When Ge on Si's site next to interstitial C in diamond cubic Si (space group Fd-3m) (charge -1, spin 1/2, about Cs symmetry, nucleus: Si with 1 C at 1.76 Å and 2 Si at 2.28 Å, with the most spin) is calculated with r2SCAN on HSE06 geometries (remark: the isotropic part lacks core polarization), the isotropic ²⁹Si hyperfine coupling a is -152 MHz and the axial ²⁹Si hyperfine coupling b (A∥ = a + 2b) is -42.0 MHz.